{"compound": "diamond cubic Si", "space_group": "Fd-3m", "system": "Al on Si's site next to interstitial O, charge 0, spin 1/2, about Cs symmetry, nucleus: Si with 4 Si at 2.36 to 2.37 Å, 3.66 Å from the atom with the most spin, mean of 2 alike", "method": "hybrid DFT (HSE06)", "remark": "this charge is never the stable one; probably depends on the cell's size; sensitive to the k-mesh; the isotropic part lacks core polarization", "Fermi-contact hyperfine coupling a for silicon-29 [MHz]": -7.69, "²⁹Si anisotropic hyperfine parameter b (with A∥ = a + 2b) [MHz]": -3.79}